Calculated properties

At the r2SCAN level, Rh2KSb2 (space group I4/mmm) shows a r2SCAN square-wire resistivity ρ (w = 8 nm, T = 300 K) of 44.7 μΩ-cm. According to r2SCAN, Ni3Zr2Si4 (space group Cmce) has a D_calc of 6.42 g cm⁻³, a formation energy with respect to competing phases of 9 meV atom⁻¹, a cohesive energy per atom of 5.70 eV per atom and a D(EF) of 0.35 per eV per atom. According to r²SCAN+rVV10, Lu2O2(SO4) (space group I-42m) has a D_calc of 7.40 g cm⁻³, a formation energy with respect to competing phases of 59 meV atom⁻¹ and a cohesive energy per atom of 6.16 eV per atom. At the r2SCAN level, MoBiLuO6 (space group Pca21) shows a net magnetization of 0.00 μB/atom. At the r2SCAN level, Tc4Rh3B4 (space group Fmmm) shows a net magnetization of 0.00 μB/atom. According to r²SCAN+rVV10, for the best-conducting or the mean polarisation, PtCaN (space group P4/mmm) has a lowest plasmon energy ħω_p (highest-conductivity or averaged polarization) of 4.08 eV. At the r2SCAN level, SrLiH2F (space group P4/mmm) shows a D_calc of 3.49 g cm⁻³, a formation energy with respect to competing phases of 43 meV atom⁻¹ and a cohesive energy per atom of 3.42 eV per atom. According to G0W0@r²SCAN (with r²SCAN's spin-orbit coupling added), CsBrF2 (space group R-3m) has a computed G0W0+SOC direct band gap of 7.01 eV and a computed offset of the smallest direct gap above the band gap in G0W0 with SOC of 0.06 eV. According to vdW-DF-cx, SnS (space group Pnma) has a computed electronic band gap of 0.09 eV. As measured, SnS (Pnma) has a band gap of 1.1 eV (herzenbergite, indirect). At the PBEsol level, Be2Tc (space group P63/mmc) shows a clean-limit coherence length of 349 nm, a λ⟨ω²⟩ of 615 meV², a relative spread of the superconducting gap Δk across the Fermi surface of 26 %, a London magnetic penetration depth of the defect-free crystal of 47 nm and a logarithmically averaged phonon energy ħω_log of 29.2 meV. At the HSE06 level, Ge2Se3Cl2 (space group Imm2) shows a computed smallest direct band-gap energy Eg,dir of 1.96 eV. At the r²SCAN+rVV10 level, TiO(SeO4) (space group Cc) (window: 700 1400) (remark: with a line 87% as strong at 779 cm⁻¹) shows a dominant Raman peak position (700–1400 cm⁻¹ window) of 949 cm^-1. According to r²SCAN+D4, Hg2SCN (space group Cm) (remark: without LO-TO splitting) has a highest phonon wavenumber at q = 0 (without LO–TO splitting) of 2126 cm^-1. At the r²SCAN+rVV10 level, LiUO5B (space group P-1) shows a net magnetization of 0.00 μB/atom. According to HSE06, MgKPO4 (space group Pna21) has a computed electronic band gap of 6.49 eV. According to r2SCAN, Hf3Ta4Pd (space group P4/mmm) has a net magnetization of 0.00 μB/atom.